Computed values

ruthenium substituted for nickel at the coincidence interface of NiAl(110) and oxygen-terminated alpha-quartz SiO$_{2}$(0001), most energetically favourable site, 1 impurity atom per 1.74 nm², cell matching 15:8, misorientation 30°, strain on SiO$_{2}$ 2.9%/0.8% | r2SCAN (remark: an idealized interface, with no sites tried inside the SiO2; the partner has distorted) | shortest Ru–Al interatomic distance involving the solute 2.41 Å | shortest Ru–Ni interatomic distance involving the solute 2.79 Å | net atomic charge of the Ru solute (Bader) -3.42 e | Voronoi atomic volume of segregated Ru 13.0 Å3